Computed values

W<sub>3</sub>TaS<sub>8</sub> (P-6m2, hexagonal)
functional: DFT (LDA)
mean density of states in a window of roughly ±0.4 eV centred on E<sub>F</sub>: 0.188 states/eV per atom

N (Immm), at 3 GPa
functional: r²SCAN+D3(BJ)
remark: doubtful
directionally averaged hole effective mass (harmonic mean): 3.339 m_0

CaNiSi3 (Cmmm)
functional: PBEsol+DMFT
largest long-lived d-shell local moment in the paramagnetic state: 0.035 μB
largest instantaneous d-shell magnetic moment: 0.940 μB
effective mass enhancement: 1.048

ordered NaBa<sub>0.5</sub>Sr<sub>0.5</sub>BO<sub>3</sub> (Cm, monoclinic), (100) biaxial strain, ε = -2%
functional: PET-OMAD-S (machine-learned potential)
mean atomic volume: 12.5 Å^3/atom

ScCdGa (P-6m2, hexagonal)
functional: RPA@r²SCAN
formation enthalpy: -0.38 eV atom⁻¹

CsAlSe<sub>2</sub> (C2/c, monoclinic)
functional: TASK
conduction-band effective mass: 0.84 m_0

Pt<sub>6</sub>GaGe (I-42m, tetragonal), (001) plane strained biaxially by +1.6%, remaining dimensions unchanged
functional: HISS+SOC
mean density of states in a window of roughly ±0.2 eV centred on E<sub>F</sub>: 0.425 states/eV per atom

KB<sub>2</sub>AsO<sub>6</sub> (R-3, rhombohedral), lattice parameters set to KB<sub>2</sub>SbO<sub>6</sub> values
functional: hybrid DFT (HSE06)
mean nearest-neighbour distance: 1.589 Å
mean As-site bond distance (CN = 6): 1.851 Å

Ti<sub>3</sub>AuIn<sub>2</sub> (P4/mmm, tetragonal), lattice parameters set to Sc<sub>3</sub>AuIn<sub>2</sub> values
functional: r²SCAN+SOC
mean density of states in a window of roughly ±0.2 eV centred on E<sub>F</sub>: 0.791 states/eV per atom
max. atomic spin moment m<sub>s</sub>: 1.139 μB
maximum absolute site-resolved orbital moment m<sub>orb</sub>: 0.022 μB

CuTaF<sub>6</sub> (P4<sub>2</sub>/mcm, tetragonal)
functional: DFT (r2SCAN)
remark: doubtful
directionally averaged hole effective mass (harmonic mean): 4.899 m_0

BAl<sub>6</sub>P<sub>2</sub>As<sub>5</sub> (Imm2, orthorhombic), (001) biaxial strain, ε = -0.5%
functional: DFT (PBEsol)
directionally averaged hole effective mass (harmonic mean): 0.281 m_0
E<sub>strain</sub>: 0.417 meV/atom
mean in-plane stress σ<sub>∥</sub> (positive = tensile): -0.636 GPa

PbSn<sub>2</sub>Se<sub>3</sub> (Immm, orthorhombic)
functional: r²SCAN+rVV10
mean atomic volume: 27.5 Å^3/atom

Ag2AuSn (P4/mmm)
functional: MACE-MPA-0 (machine-learned potential)
bulk modulus K: 74 GPa

Ti<sub>6</sub>IrGa<sub>2</sub> (P-62m, hexagonal)
functional: MACE-MPA-0 (machine-learned potential)
remark: without LO-TO splitting
highest phonon wavenumber at q = 0 (without LO–TO splitting): 232 cm⁻¹

ordered Cs<sub>0.5</sub>Rb<sub>0.25</sub>K<sub>0.25</sub>CdP (C2/m, monoclinic)
functional: MS0
theoretical smallest direct gap: 0.680 eV

Ag2Cd2InGa (Pm), +3.6% biaxial strain in the (001) plane
functional: r²SCAN+D3(BJ)-ATM
mean density of states in a window of roughly ±0.2 eV centred on E<sub>F</sub>: 0.328 states/eV per atom
E<sub>strain</sub>: 12.99 meV/atom
mean in-plane stress σ<sub>∥</sub> (positive = tensile): 2.747 GPa

Y<sub>3</sub>Ga<sub>2</sub>Al<sub>2</sub>N<sub>7</sub> (R3m, rhombohedral)
functional: PET-OMat-S (machine-learned potential)
mean atomic volume: 11.5 Å^3/atom

RbFeO6I (P312)
functional: SCAN
conduction-band effective mass: 3.36 m_0

L12 Ni<sub>3</sub>Ge
functional: MS2
mean density of states in a window of roughly ±0.2 eV centred on E<sub>F</sub>: 0.589 states/eV per atom
Fermi velocity averaged over the Fermi surface: 1.642 10⁵ m/s

K<sub>2</sub>AlH<sub>5</sub> (P4/mmm, tetragonal)
functional: vdW-DF-cx
mean atomic volume: 15.3 Å^3/atom

MoNi7 (P-6m2)
functional: SevenNet-l3i5 (machine-learned potential)
mean atomic volume: 11.3 Å^3/atom

ordered Ge<sub>2.5</sub>Si<sub>1.5</sub>C<sub>3</sub> (Cm, monoclinic)
functional: DFT (r2SCAN)
cell length a: 23.74 Å
lattice parameter b: 3.245 Å
lattice constant c: 4.746 Å
D<sub>calc</sub>: 4.810 g/cm3
mean nearest-neighbour distance: 1.832 Å
conventional unit cell angle β: 101.2 °

LaZnHfAs<sub>3</sub> (P2<sub>1</sub>/m, monoclinic)
functional: hybrid DFT (HSE06)
remark: doubtful: it includes the strain energy of another functional's geometry
formation enthalpy: -1.10 eV atom⁻¹

BaIr2In5 (Immm)
functional: DFT (PBEsol)
mean atomic volume: 23.4 Å^3/atom